| compound | space group | case | lab value | functional | remark | result |
|---|---|---|---|---|---|---|
| WMoSe4 | - | sheet, +1.5% uniaxial strain in its plane, at right angles to a shortest lattice vector | - | PBEsol | - | calculated smallest direct gap 1.516 eV |
| ordered Sn0.2Si0.3Ge0.5 | I-4m2 | +2.4% biaxial strain parallel to (001), zero out-of-plane strain | - | PBEsol | - | mean in-plane stress, positive in tension 3.323 GPa |
| InGaSbCl | P3m1 | at 3 GPa | - | rev-vdW-DF2 | - | lattice constant a 3.332 Å; lattice constant c 19.74 Å; density 5.982 g/cm³; mean distance to the nearest neighbour 2.822 Å; shortest distance from Cl to its first shell of neighbours 2.628 Å; longest distance from Cl to its first shell of neighbours 2.927 Å |
| GeSb2STe3 | - | two-dimensional (2D) nanosheet, uniaxial strain of +0.8% parallel to the shortest primitive vector | - | PBEsol | doubtful | electron affinity 4.31 eV |
| ordered In0.5Al0.5N | Pmn21 | under biaxial strain of -3% in the (001) plane | - | PBE | - | lattice constant a 3.223 Å; lattice constant b 5.722 Å; lattice constant c 5.447 Å; density 5.614 g/cm³; mean distance to the nearest neighbour 1.933 Å; shortest distance from In to its first shell of neighbours 2.103 Å |
| Rb2AuCuO2 | C2/m | - | - | PBEsol | - | electron effective mass 1.04 m_e |
| RuCo3Ge2Si2 | Cm | under biaxial strain of -3% in the (001) plane | - | PBEsol | - | lattice constant a 11.06 Å; lattice constant b 3.584 Å; lattice constant c 5.067 Å; density 8.051 g/cm³; mean distance to the nearest neighbour 2.306 Å; shortest distance from Ge to its first shell of neighbours 2.305 Å |
| Fe2Co2PtNi3 | Pmm2 | - | - | EAM (force field) | - | shear modulus (Hill average) 56.94 GPa; Young's modulus (Hill average) 154.0 GPa; Poisson's ratio (Hill average) 0.352; longitudinal speed of sound in a polycrystal 4.773 km/s; transverse speed of sound in a polycrystal 2.280 km/s; elastic Debye temperature 339.4 K |
| Cu2O | Fm-3m | - | Cu2O (phase not stated): band gap = 2.0 eV (298 K, bulk, approximate value) | PBE | - | calculated band gap 0.00 eV |
| cubic perovskite SrCoO3 | Pm-3m | - | ordered moment = 2.5 μB (cubic perovskite, single crystal, for Co, high-pressure synthesis) | r2SCAN | - | density of states within about 0.2 eV of the Fermi level 0.595 states/eV per atom; spin polarisation near the Fermi level -70.37 %; largest spin moment on one atom 2.116 μB |
| MgW | Cmmm | under biaxial strain of -3% in the (010) plane | - | PBEsol | - | lowest optical phonon at the zone centre (negative if imaginary) 99.46 cm⁻¹ |
| Se3Cl2 | P21/c | +2.4% uniaxial strain along [100] | - | r2SCAN+D3(BJ) | - | longest distance from Se to its first shell of neighbours 2.520 Å; mean transverse strain -0.422 % |
| Ba3ZnP2S | P4/mmm | - | - | PET-MAD-S 1.6 (machine-learned potential) | without LO-TO splitting | highest zone-center phonon 410 cm-1 |
| gamma-WO3 | - | - | smallest direct gap = 3.5 eV (direct optical gap, photoelectrochemical) | HSE06@PBE | - | calculated smallest direct gap 2.794 eV |
| ordered Mg0.375Zn0.625O | Pm | Pm site ordering, fraction of unlike pairs = 46% | - | rigid-ion Morse (force field) | - | volume 11.8 Å³/atom |
| SnMoTe4 | P2/m | - | - | LDA | doubtful: it includes the strain energy of another functional's geometry | formation energy -0.08 eV/atom |
| PbSnAs2 | R3m | - | - | PET-OMAD-S+D3(BJ) (machine-learned potential) | - | elastic constant C11 51.78 GPa; elastic constant C12 12.82 GPa; elastic constant C13 2.53 GPa; elastic constant C33 41.00 GPa; elastic constant C44 -14.84 GPa |
| ZrSe2 | - | two-dimensional (2D) nanosheet, uniaxial strain of -2.4% parallel to the shortest primitive vector | - | PBEsol | - | electron affinity 5.27 eV |
| BaSrTi2O6 | Cm | [100]–[010] shear strain: +4.5% | - | WC | - | hole mass (harmonic mean over directions) 1.166 m_e; energy relative to the unstrained cell 4.380 meV/atom; shear stress 2.816 GPa |
| CoBi | P63/mmc | - | - | PBEsol | - | formation energy 0.16 eV/atom |
| CaAlMn2Bi4 | Pmm2 | constrained to the CaMgMn2Bi4 lattice | - | LDA | doubtful | density of states within about 0.2 eV of the Fermi level 0.721 states/eV per atom |
| Sc4CuAgAl2 | P4/mmm | under biaxial strain of +1% in the (001) plane | - | LDA | - | density of states within about 0.2 eV of the Fermi level 0.873 states/eV per atom; energy relative to the unstrained cell 0.966 meV/atom; mean in-plane stress, positive in tension 0.824 GPa |
| CoPt2NiSi4 | Pm | - | - | PBE | - | volume 13.7 Å³/atom |
| AlBiFe2O6 | R3 | constrained to the TiBiFe2O6 lattice | - | LDA | - | calculated smallest direct gap 0.383 eV |